First-principles data

According to r2SCAN+rVV10, a neutral vacant Te site (site 1 of 3) in Mo$_{2}$Re$_{2}$S$_{5}$Te$_{3}$ in Pm (48-atom supercell, referenced to the pure elements) has an energy of formation of 1.07 eV.
At the DSH level, a neutral vacant O site (site 1 of 2) in O$_{8}$ScSi$_{2}$Ta in I$\bar{4}$ (48-atom simulation cell) shows a calculated width of the largest electronic gap close to E$_{F}$ of 3.601 eV and a calculated energy of the lowest unoccupied state relative to the highest occupied state of 3.601 eV.
According to HSE06, a Cd-for-In substitution in Rh-In compound Rh$_{7}$In in Fm$\bar{3}$m (1 of 4 replaced) has a density of states within about 0.4 eV of the Fermi energy of 0.697 states/eV per atom.
According to HSE06, the (100) surface of LaPdGeN in P4/nmm (3.9 Å film) (remark: doubtful: it includes the strain energy of another functional's geometry) has a surface formation energy of 0.89 J m⁻².
At the PBEsol level, La$_{8}$Pt$_{2}$SSe$_{2}$Te$_{3}$ in C2/m shows an average volume per atom of 29.1 A^3/atom.
According to AM05, a Zn-for-Co substitution in cobalt aluminum silicide Co$_{2}$AlSi$_{2}$ in P$\bar{3}$m1 (1 of 12 replaced) has a density of states within about 0.4 eV of the Fermi energy of 0.256 states/eV per atom.
At the SevenNet-0 (machine-learned potential) level, the Ir-Zn-Al-Ga compound Ir$_{6}$Zn$_{3}$AlGa$_{2}$ in Cmmm shows a formation enthalpy of -0.39 eV/atom.
According to MACE-MPA-0 (machine-learned potential), Cu substituting for Pd (next to 6 Ca and 3 Sn) in CaPdSn in P31m (1 in 9) has a ΔE$_{sub}$ of 1.18 eV.
At the r2SCAN+SOC level, Si substituting for Ge in LaTaGe in P4/nmm (1 in 8) (remark: doubtful: it includes the strain energy of another functional's geometry) shows a ΔE$_{sub}$ of 0.05 eV.
At the MACE-MPA-0 (machine-learned potential) level, Ge substituting for Al (13-fold site) in TiFe2Al5 in I4/mmm (1 in 20) (remark: doubtful: it relaxed to a cell whose proportions differ from the given one's by over 8%) shows a ΔE$_{sub}$ of 0.28 eV.
At the HSE06 level, the (10$\bar{1}$1) facet of Y-Pd-Ag compound Y$_{4}$Pd$_{2}$Ag in R$\bar{3}$m (8.4 Å slab) shows a vacuum work function of 2.82 eV.
According to PBEsol, an Ag-for-Mg substitution in magnesium copper phosphide Mg$_{2}$Cu$_{3}$P in P6$_{3}$/mmc (1 of 12 replaced) has a ΔE$_{sub}$ of 0.31 eV.